DFT results

| compound | space group | case | functional | remark | result |
|---|---|---|---|---|---|
| Ti8Ga2C4Bi3 | R3m | - | DFT (r2SCAN) | - | density 6.65 g cm⁻³; decomposition energy (negative if stable) 21 meV per atom; cohesive energy Ec 5.42 eV atom⁻¹; Fermi-level density of states 0.30 per eV per atom |
| PrEr3S6 | P21/m | - | DFT (r2SCAN) | - | incompressibility 80 GPa |
| BaZnAl4Si2 | P4/mmm | - | DFT (PBEsol) | - | net magnetization 0.00 Bohr magnetons per atom |
| Ge3SiO8 | Cmmm | - | DFT (r2SCAN) | - | energy gain upon hole self-trapping 0.11 eV; STH level depth 0.74 eV |
| Ni6AuGe | P4/mmm | (112) surface, slab: large | learned potential, on a structure that it relaxed and DFT didn't | - | H adsorption energy from a machine-learned potential (geometry optimized with that potential, not DFT) -0.67 eV; S adsorption energy from a machine-learned potential (geometry optimized with that potential, not DFT) -1.81 eV; Cl adsorption energy from a machine-learned potential (geometry optimized with that potential, not DFT) -1.40 eV |
| Li4CuGa2SbS8 | P-42m | (110) surface | r2SCAN+rVV10 | may be polar | γ_surf 0.74 J m-2 |
| Hf2ZrO6 | P21/c | - | DFT (r2SCAN) | - | εs 18.4 |
| MoSi2-type rhenium disilicide | - | (110) surface | DFT (r2SCAN) | - | γ_surf 0.34 J m-2 |
| Ti5V7O28 | R3 | - | r2SCAN+U | - | density 2.72 g cm⁻³; decomposition energy (negative if stable) 52 meV per atom; Fermi-level density of states 0.16 per eV per atom |
| BaHf2S4 | P21/m | - | DFT (r2SCAN) | - | net magnetization 0.00 Bohr magnetons per atom |
| Cu12Hg5BeIn12S30 | P1 | - | r2SCANh | - | net magnetization 0.00 Bohr magnetons per atom |
| Zr6CN | P-31c | (2-1-12) surface | DFT (r2SCAN) | - | electron work function 3.68 eV |